DFT results

LuSc2F9 [#148] by DFT-PBEsol (remark: doubtful: the cell and its end members may not have kept one structure) -> alloy formation enthalpy from the P-3m1 parent compounds LuF3 and ScF3 2.844 meV atom⁻¹